DFT-r2SCAN run on rhombohedral Lu2 Ni3 Zn14 [R-3m] finished: D_calc = 8.74 g/cm3, formation energy with respect to competing phases = -43 meV/atom, cohesive energy = 2.60 eV atom⁻¹, Fermi-level density of states = 0.36 per eV per atom
r²SCAN+U run on cubic Cl6 Mn1 Ra2 [Fm-3m] finished: D_calc = 4.91 g/cm3, formation energy with respect to competing phases = 33 meV/atom
r²SCAN+U run on manaksite (KNaMnSi4O10) finished: D_calc = 2.73 g/cm3, formation energy with respect to competing phases = -9 meV/atom [experiment: density 2.73 g/cm³ (manaksite, measured specific gravity)]
r²SCAN+U run on rhombohedral F6 In1 Mo1 [R-3] finished: D_calc = 4.68 g/cm3, formation energy with respect to competing phases = 2 meV/atom
DFT-r2SCAN run on GeO2 [I213] finished: D_calc = 2.89 g/cm3, formation energy with respect to competing phases = 165 meV/atom, cohesive energy = 4.84 eV atom⁻¹ [experiment: GeO2 (phase not stated): density 4.28 g/cm³, cohesive energy 5.01 eV per atom (heats of formation)]
r²SCAN+U+rVV10 run on orthorhombic O5 Sr3 Ti1 [Immm], without spin polarization finished: D_calc = 4.98 g/cm3
r²SCAN+U+rVV10 run on tetragonal Ba2 Cr1 O6 W1 [I4/mmm] finished: D_calc = 7.85 g/cm3
r²SCAN+rVV10 run on CsBiO2 [C2/c] finished: D_calc = 6.62 g/cm3, formation energy with respect to competing phases = -28 meV/atom, cohesive energy = 3.76 eV atom⁻¹